DFT results

When TaMo5 (P2/m, #10) is calculated with PET-MAD-S 1.6 (machine-learned potential), the lowest zone-center optical phonon frequency (negative if imaginary) is 103.1 cm-1. Experimentally, Au (Fm-3m) has a shear modulus of 27 GPa (fcc), a Young's modulus of 82.7 GPa (wrought), a C44 of 42 GPa (fcc) and a transverse speed of sound of 1200 m/s, or 1.2 km/s (293 K, hard drawn). When Au (Fm-3m, #225) is calculated with DFT-PBEsol, the density of electronic states g(E) within roughly 0.2 eV on either side of the Fermi level is 0.283 states/eV per atom, the mean carrier speed at the Fermi energy is 13.39 10⁵ m/s, the Hill shear modulus is 24.86 GPa, the isotropic Young's modulus in the Voigt–Reuss–Hill (VRH) scheme is 71.27 GPa, the C44 is 37.00 GPa and the vt (polycrystal) is 1.135 km/s. We ran DFT-PBE on Cd4SSe3 (Cm, #8) and found that its ΔHf is -0.62 eV/atom. We ran DFT-PBEsol on BaHg2Si2Se7 (Pc, #7) and found that its computed band gap is 1.03 eV. When 1T-PtTe2 is calculated with AM05, the density of electronic states g(E) within roughly 0.2 eV on either side of the Fermi level is 0.412 states/eV per atom and the mean carrier speed at the Fermi energy is 5.272 10⁵ m/s. We ran DFT-PBE on Hf3NbO8 (P-4m2, #115) ((001) plane strained biaxially by +2%) and found that its unit cell dimension a is 3.667 Å, its unit-cell parameter c is 10.35 Å, its mass density is 9.027 g cm⁻³, its average distance from each atom to its closest neighbor is 2.083 Å, its shortest Hf–neighbor distance in the first coordination shell is 2.088 Å and its first-shell Hf bond distance (max.) is 2.088 Å. When W2S3Se (P3m1, #156) ((0001) plane strained biaxially by +0.5%) is calculated with GFN1-xTB (tight binding), the volume per atom is 17.6 Å³ per atom. We ran DFT-PBEsol on FeCoPt (C2/m, #12) ((100) plane strained biaxially by +3%) and found that its volume per atom is 13.0 Å³ per atom. When CoRuCu (P3m1, #156) is calculated with SCAN, the density of electronic states g(E) within roughly 0.2 eV on either side of the Fermi level is 0.786 states/eV per atom, the spin polarization P close to the Fermi level is 2.82 % and the maximum site-projected spin moment is 1.888 μB. When NiCd3 (Pm-3m, #221) (lattice fixed to that of PdCd3) is calculated with DFT-PBE, the net spin moment is 0.00 Bohr magnetons per atom. When LaFeAl2O6 (Fm-3m, #225) is calculated with RPBE (remark: not the ground state), the net spin moment is 0.49 Bohr magnetons per atom. We ran DFT-PBEsol on HfGe (Fm-3m, #225) and found that its ΔHf is -0.64 eV/atom. When GeSSe (C2/m, #12) is calculated with DFT (LDA), the density of electronic states g(E) within roughly 0.2 eV on either side of the Fermi level is 0.145 states/eV per atom. When a 2D sheet of BiSBr (+1.5% equibiaxial in-plane strain) is calculated with DFT-PBE, the effective mass of electrons is 0.13 m_e. We ran LAK on MgPbO2 (P4/nmm, #129) and found that its volume per atom is 19.0 Å³ per atom. When InAl3P4 (R3m, #160) is calculated with DFT-PBE, the mass density is 2.996 g cm⁻³, the average distance from each atom to its closest neighbor is 2.399 Å, the unit cell dimension a is 3.969 Å, the unit-cell parameter c is 38.96 Å and the ⟨d⟩ from the Al site to its 4 NNs is 2.405 Å. When Cu2SSe (P-6m2, #187) is calculated with SevenNet-0 (machine-learned potential) (remark: without LO-TO splitting), the highest optical phonon frequency at Γ is 326 cm-1. When Ga2AlP2As (P3m1) is calculated with DFT-PBEsol, the effective mass of electrons is 0.36 m_e. We ran RPBE on Ta5TiC3Si3 (Cm, #8) ((001) plane strained biaxially by -1.5%) and found that its computed band gap is 0.00 eV. We ran HSE06@PBE on BaCaYSbO6 (F-43m, #216) and found that its computed band gap is 5.16 eV. We ran PBE+D3(BJ) on tetragonal LaOBiS2 (uniaxial strain ∥ [110]: +1.5%) and found that its ⟨ε⊥⟩ is -0.369 %. When B2 LaTe is calculated with r²SCAN+D3(BJ) (remark: doubtful: it includes the strain energy of another functional's geometry), the total energy with respect to the NaCl-type structure is 137.6 meV per atom. We ran PBE+U on MnB4O7 (Pmn21) and found that its volume per atom is 8.3 Å³ per atom. We ran revTPSS on Ga2TeS (R-3m, #166) (remark: doubtful: it includes the strain energy of another functional's geometry) and found that its ΔHf is -0.25 eV/atom.